Calculated properties

* Al₅NP₃As [No. 44], (010) facet, 5.7 Å thick layer: DFT-HSE06 (remark: doubtful: it includes the strain energy of another functional's geometry) surface formation energy 1.01 J m⁻²
* hafnium monosulfide [No. 109], (110) facet, 8.3 Å thick layer: r2SCAN+D3(BJ) surface formation energy 2.03 J m⁻²
* Np₂Ni₂In [No. 127], (100) facet, 10.5 Å thick layer: DFT-PBEsol (remark: not the ground state) surface formation energy 1.61 J m⁻²
* TaRuGe [No. 187], (112̄0) facet, 6.4 Å thick layer: GAM surface formation energy 2.55 J m⁻²
* MnNiP [No. 129], (100) facet, 8.4 Å thick layer: MS-B86bl (remark: doubtful: it includes the strain energy of another functional's geometry) surface formation energy 1.30 J m⁻²
* ScAl₂Si₂ [No. 164], (0001) facet, 12.3 Å thick layer: DFT-r2SCAN surface formation energy 0.98 J m⁻²
* HgGeSe [No. 156], (112̄0) facet, 3.9 Å thick layer: DFT-PBEsol surface formation energy 0.26 J m⁻²
* orthorhombic antiperovskite Ba₃SiO, (001) facet, 14.8 Å thick layer: DFT-r2SCAN surface formation energy 0.48 J m⁻²